Within PBE0-D3(BJ)//ωB97X-D3(BJ), the gas-phase electron-impact dissociative ionization e + GaH3(NH3) → GaH2(NH3)⁺ + H + 2e (remark: not checked against measurements) is found to have a thermodynamic threshold (T = 0 K) of 9.02 eV.
Within DD-RSH-CAM, Cd on In's site in InAl7N8 (Cm) (an ordered alloy) (remark: a lower state may be missing; this method missed its lab check on levels) is found to have an emission FWHM at room temperature for electron capture in charge state 0 of 0.54 eV.
Within r²SCAN, the point defect Al(i) in Al4Ca (I4/mmm, No. 139) (most stable open-site configuration found, dumbbells excluded) is found to have a relaxation volume V_rel calculated with a supercell of 125 lattice sites of 23.1 Å3.
a rhombohedral-stacked WSe2 bilayer in the AbA BcB configuration (2 GPa pressure applied perpendicular to the layers, first letter is the lowest site, anion sites in capitals) was studied in rev-vdW-DF2 (remark: not checked against measurements; sensitive to the choice of valence shells), where its spacing of the atomic planes bounding the van der Waals gap equals 2.976 Å.
Within r²SCAN, the point defect C(O) in monoclinic gallium oxide (on O bonded to 4 Ga at 2.01 Å on average, magnetization 1 μB per cell at charge -1 and 0 μB per cell at charge -2, not the lowest-energy form at charge -1) (remark: the host also self-traps holes; from an extrapolated curve; such barriers missed their lab check, and real ones can be far lower) is found to have an Eb,p (classical, CC diagram, q = -2 before capture) of 0.84 eV.
the V(110)/wz-AlN(0001)/V(110) heterostructure under short-circuit conditions (single-domain slab with 8 cation planes, bcc vanadium strained to fit it, atomically abrupt interfaces) was studied in r²SCAN+rVV10 (remark: not checked against measurements), where its minimum principal strain of the electrode matched to the film (tensile positive) equals -4.9 % and its maximum principal strain of the electrode matched to the film (tensile positive) equals 1.4 %.
aqueous [Ru(C2H3N3)(H2O)5]³⁺ (octahedral, doublet, ligand bound by 1 ring N, protonated at ring N; ligand, in any protonation state: 1,2,3-triazole) was studied in B3LYP-D4/C-PCM with no outer waters, where its highest harmonic vibrational frequency equals 3782 cm^-1.
Within ωB97M-V/SMD//B3LYP-D4, the first intermediate of Si–O bond scission in Si(OH)3-OSiH3 (SiO2 cluster model) by H3PO4 in water (3 further explicit waters, etchant at 1 mol/L, associative path; at this point: adduct) is found to have a Wiberg bond index (WBI) for the Si-O bond to the departing group of 0.60, an intrinsic atomic orbital partial charge on the central silicon atom of 1.88 e and an intrinsic atomic orbital (IAO) charge of the departing oxygen of -1.04 e.
Within DLPNO-CCSD(T)/CBS//B3LYP-D4 plus ωB97M-V/SMD solvation, the solution-phase reaction Si(OH)2(OSiH3)(CH2CH3) + H2O → Si(OH)3(CH2CH3) + SiH3(OH) (solvent: water) (1 M undissociated species in pure water, implicit solvent only) (remark: checked against only a few measurements) is found to have a Gibbs free energy change for the reaction at 25 °C of 8.4 kJ mol⁻¹.
Within optB88-vdW//rev-vdW-DF2, the dissociation of adsorbed cyclo[CH(SiH)CHCHCHCH] into adsorbed Cp and SiH on the Ni-terminated (100) surface of δ-Ni2Si (lattice parameters b < a < c) (remark: not checked against measurements) is found to have a surface reaction energy ΔE, each adsorbate in its own cell of 0.10 eV.
Within transition-state theory on HSE06-D3(BJ)//r²SCAN+rVV10, Mo(CO)6 adsorbed on a full inhibitor layer of 1,3-dimethylimidazol-2-ylidene (bound by IMe → IMe*; 0.9 per nm²) on amorphous Al2O3 film surface with an areal OH density of 7.2/nm² (surface cell area 1.11 nm²) (remark: not checked against measurements; one patch of a glass that a learned potential made; the slab has a lower form; with estimated vibrations) is found to have a kB T² d ln k_des/dT for molecular desorption at 250 °C of 0.82 eV, a lg(k_des/s⁻¹), molecular desorption, T = 150 °C of 6.7, a lg(k_des/s⁻¹), molecular desorption, T = 250 °C of 8.6 and a lg(k_des/s⁻¹), molecular desorption, T = 350 °C of 9.8.
Within rev-vdW-DF2, the dissociation of adsorbed SiH4 into adsorbed SiH3 and H on Ru(10-11) (remark: this method missed its lab check; a stray imaginary mode, so a lower structure may lie near; it probably has a faster way to split; no saddle was found on the path; further bonds break past the saddle) is found to have a barrier along the proposed path, relative to the adsorbed reactant of 0.00 eV and a barrier along the proposed path, relative to the gas-phase reactant of -2.22 eV.
Within r²SCAN+rVV10, GaMe3 adsorbed on bare AlN(10-10) (coverage 1.08 per nm², intact) (remark: partly dissociated, with a bond stretched by over 18%; at best metastable, as a reacted form is lower in r2SCAN+rVV10) is found to have a net Bader charge of the adsorbate of -0.21 e and a VL shift upon adsorption of -0.04 eV.
Within transition-state theory on RPBE with r²SCAN+rVV10's prefactor, a lone iridium adatom at a B step on Ir(111) whose edge has indium in every second site (remark: the same calculation in r2SCAN+rVV10 missed its lab check on barriers; the adatom is metastable, as it's lower once it enters or rearranges the surface; the added element's arrangement is assumed) is found to have a rate constant k(25 °C) per path for descent of the step by hopping of 0.0035 s⁻¹, a rate constant k(100 °C) per path for descent of the step by hopping of 3.1 s⁻¹, a rate constant k(250 °C) per path for descent of the step by hopping of 7300 s⁻¹ and a rate constant k(400 °C) per path for descent of the step by hopping of 540000 s⁻¹.
Within RPBE, a near-interface Si dangling bond with three O neighbours in SiO2 on the polar 4H-SiC surfaces (4.6 Å into the amorphous SiO2 from interface 1, the Si face, (0001), of 4H-SiC against SiO2, total charge 0, reaction: Si-F + H2O → Si-OH + HF) (remark: one path at one site in one model; a higher saddle may be missing; not checked against measurements) is found to have an energy of the transition state with respect to a lone neutral passivated site and a free H2O molecule of 1.82 eV.
polar orthorhombic (Pca21) ZrO2 with Lu on 6.25% of the cation sites and Ta on 6.25% of the cation sites (stress-free, one quasi-random Zr28Lu2Ta2O64 cell, uniform polarization reversal with the polar and spacer layers swapping roles) was studied in r²SCAN+rVV10 (remark: not checked against measurements; the band's highest image may be no saddle; another path to the same state is lower), where its ferroelectric switching energy barrier equals 97.8 meV per formula unit.
C2F4 adsorbed on α-cristobalite SiO2(101) with 4.9 × 10¹⁴ single silanols per cm² (molecular adsorption, coverage 0.61 nm⁻²) was studied in RPBE-D3//r²SCAN+rVV10 (remark: the same calculation in r2SCAN+rVV10 missed its lab check; at best metastable, as a reacted form is lower in r2SCAN+rVV10), where its Ead (negative values indicate attraction to the surface) equals -0.19 eV.
Within harmonic transition-state theory on rev-vdW-DF2, the reaction SiH2F2* → SiHF2* + H* on Si-terminated Mo3Si(110) (remark: this method missed its lab check on barriers; no saddle was found on the path) is found to have a decadic logarithm of the forward rate coefficient in s⁻¹ at 200 °C of 9.5, a decadic logarithm of the forward rate coefficient in s⁻¹ at 300 °C of 10.2, a decadic logarithm of the forward rate coefficient in s⁻¹ at 400 °C of 10.8 and a log10 of the reaction probability per gas-surface collision at 300 °C of 0.0.
Within scalar-relativistic Hartree-Fock, an isolated pair of neutral Li and Tc atoms (lowest electronic state found, head-on collision, by centre-of-mass energy) (remark: not checked against measurements) is found to have a minimum interatomic separation R_min in a collision at 1 eV of 2.162 Å, a minimum interatomic separation R_min in a collision at 3 eV of 1.723 Å, a minimum interatomic separation R_min in a collision at 10 eV of 1.281 Å, a minimum interatomic separation R_min in a collision at 30 eV of 0.983 Å, a minimum interatomic separation R_min in a collision at 100 eV of 0.713 Å and a minimum interatomic separation R_min in a collision at 300 eV of 0.502 Å.
Within scalar-relativistic ωB97M-V, the isolated neutral Si–I diatomic system (state: lowest found, energy reference: free atoms) (remark: not checked against measurements) is found to have a pair potential V(r) at r = 0.6 Å of 825.5 eV, a pair potential V(r) at r = 0.7 Å of 503.4 eV, a pair potential V(r) at r = 0.8 Å of 311.1 eV, a pair potential V(r) at r = 0.9 Å of 199.7 eV, a pair potential V(r) at r = 1 Å of 133.3 eV and a pair potential V(r) at r = 1.1 Å of 91.48 eV.
Within ωB97M-V//PBE0-D3(BJ), the gas-phase reaction [InH2(OEt)]2 → 2 InH2(OEt) (remark: not checked against measurements) is found to have a reaction enthalpy for dissociation at 298 K of 212.6 kJ mol⁻¹, a reaction free energy at 298 K and 1 bar of 151 kJ mol⁻¹, a reaction free energy at 500 K and 1 bar of 108 kJ mol⁻¹ and a reaction free energy at 700 K and 1 bar of 66 kJ mol⁻¹.
Within HSE06 on r²SCAN geometries, an O atom (bonded to 1 In, 1 Ga and 2 Zn at 1.86 to 2.34 Å) in amorphous InGaZnO4 of low density (4.75 g/cm³) (defect-free, quenched sample 8) (remark: such values missed their lab check; a learned potential made the glass) is found to have an oxygen-17 quadrupolar coupling C_Q of 2.82 MHz.
wurtzite Ga0.75Sc0.25N alloyed with Gd at 12.5% of the cation sites (fully relaxed Ga30Sc12Gd6N48 supercell, one special quasi-random structure) was studied in r²SCAN (remark: not checked against measurements), where its static dielectric tensor component ε11 = ε22 at constant strain (3 ∥ c) equals 11.37 and its εzz (static, z ∥ c) at constant strain equals 15.10.
Within PBEsol on r²SCAN+rVV10 geometries, La_Hf at the 180° domain wall on (010) in polar orthorhombic Hf0.5Zr0.5O2 (space group Pca2_1) (with the tetragonal pattern kept and the polar layers in register, cations ordered in planes that alternate along c, at -2% biaxial strain across the polar axis, charge -1, defect at (0, 0, 0) of the non-polar parent's cell, one defect per 53 Å² of wall) (remark: not checked against measurements; the periodic cell distorts the wall's potential step; a lower state, in which the wall leaves or distant rows reverse, isn't counted; uncorrected for its images' field, which can attract the wall) is found to have a defect–wall interaction energy, with attraction counted as positive of 0.426 eV.